PBEsol gives InGaZnO₄ in R3m (ε_biax = +2% in the (0001) plane, all other strains zero) a mean distance to the nearest neighbour of 2.009 Å, a shortest distance from O to its first shell of neighbours of 1.954 Å and a longest distance from O to its first shell of neighbours of 2.226 Å.
PBE gives Ti8Al4CN3 in P-3m1 (+1.5% biaxial strain in the (10-10) plane, other dimensions held) a mean distance to the nearest neighbour of 2.290 Å, a shortest distance from N to its first shell of neighbours of 2.088 Å and a longest distance from N to its first shell of neighbours of 2.110 Å.
PBE gives CsCl-type RuSi (ε_biax = +2% in the (001) plane, all other strains zero) a mean distance to the nearest neighbour of 2.576 Å, a shortest distance from Si to its first shell of neighbours of 2.576 Å and a longest distance from Si to its first shell of neighbours of 2.576 Å.
LDA predicts that an isolated sheet of InSbSTe₂ (lattice parameters set to BiSbSTe₂ values) has a mean distance to the nearest neighbour of 2.808 Å, a height between the outermost atoms of 6.637 Å and a mean distance from the In site to its 6 nearest neighbours of 2.940 Å.